{"compound": "FeCoPdNi", "space_group": "Pmmm", "system": "-3% uniaxial strain along [010]", "method": "DFT-r2SCAN", "density of states within about 0.2 eV of the Fermi energy [states/eV per atom]": 0.458, "mean magnitude of the group velocity on the Fermi surface [10⁵ m/s]": 4.636, "spin polarization near E_F [%]": -39.78, "highest spin moment of any atom [Bohr magnetons]": 3.118}
{"compound": "CdSiSb2", "space_group": "P4/mmm", "system": "on the lattice of CuSiSb2", "method": "rev-vdW-DF2", "computed electronic band gap [eV]": 0.00}
{"compound": "Bi2Se3", "system": "sheet", "method": "SevenNet-l3i5 (machine-learned potential)", "mean 2D Young's modulus [N/m]": 45.16}
{"compound": "GaAl3P2As2", "space_group": "Pmm2", "method": "DFT-PBE", "low-frequency dielectric constant": 11.8}
{"compound": "KFeF3", "space_group": "Pm-3m", "method": "DFT-r2SCAN", "remark": "not the ground state", "net spin moment [Bohr magnetons per atom]": 0.00}
{"compound": "orthorhombic TaBiPb2O6", "space_group": "Pmm2, No. 25", "system": "at p = 1.5 GPa", "method": "DFT-PBE", "CBM effective mass [m0]": 0.56}
{"compound": "tetragonal ZrFe2BaO6", "space_group": "P4/mmm, No. 123", "method": "rSCAN", "net spin moment [Bohr magnetons per atom]": 0.78}
{"compound": "hexagonal VPtSi", "space_group": "P63/mmc, No. 194", "system": "-1.5% (0001) biaxial strain", "method": "DFT-PBEsol", "net spin moment [Bohr magnetons per atom]": 0.13}
{"compound": "trigonal Zn5MnO6", "space_group": "P3m1, No. 156", "system": "uniaxial strain ∥ [11-20]: +3%", "method": "rigid-ion Morse (force field)", "atomic volume [Å^3/atom]": 12.0}
{"compound": "YNbSi2", "space_group": "Pmc21", "method": "DFT-PBEsol", "remark": "doubtful: it includes the strain energy of another functional's geometry", "heat of formation [eV per atom]": -0.69}
{"compound": "HfBr2", "system": "sheet", "method": "DFT-PBEsol", "electron affinity [eV]": 3.40}
{"compound": "rhombohedral GaInSc2O6", "space_group": "R3, No. 146", "method": "MACE-MPA-0 (machine-learned potential)", "Voigt–Reuss–Hill shear modulus [GPa]": 71.56, "modulus of elasticity (Hill average) [GPa]": 187.8, "elastic stiffness constant C11 [GPa]": 287.1, "elastic stiffness constant C12 [GPa]": 141.1, "elastic stiffness constant C13 [GPa]": 102.8, "elastic stiffness constant C33 [GPa]": 246.1}
{"compound": "β-Sn", "method": "r2SCAN+SOC", "density of states within about 0.4 eV of the Fermi energy [states/eV per atom]": 0.462}
{"compound": "Sb", "space_group": "Pm-3m", "method": "PET-OMAD-S (machine-learned potential)", "Voigt–Reuss–Hill shear modulus [GPa]": 30.76, "modulus of elasticity (Hill average) [GPa]": 79.15, "elastic stiffness constant C11 [GPa]": 144.7, "elastic stiffness constant C12 [GPa]": 20.29, "elastic stiffness constant C44 [GPa]": 18.40, "Poisson's ratio ν_H in the Hill approximation": 0.286, "experiment": "Sb (A7, R-3m): shear modulus 20.7 GPa; Sb (R-3m): Young's modulus 77.9 GPa (298 K), Poisson's ratio 0.33 (293 K)"}
{"compound": "hexagonal Pd2Ge", "space_group": "P-62m, No. 189", "method": "DFT-PBEsol", "lattice constant a [Å]": 6.673, "cell length c [Å]": 3.443, "density [g/cm^3]": 10.71, "average distance from each atom to its closest neighbor [Å]": 2.521, "d_min(Ge–first shell) [Å]": 2.470, "d_max from Ge to its first coordination shell [Å]": 2.682, "experiment": "a = 6.673, c = 3.386 Å (Fe2P type), density 10.69 g/cm³ (Fe2P type, X-ray density)"}
{"compound": "rhombohedral GaS", "space_group": "R-3m, No. 166", "system": "-1.2% (0001) biaxial strain", "method": "r2SCAN+rVV10", "elastic strain energy [meV per atom]": 2.907, "mean biaxial stress (tension positive) [GPa]": -1.842}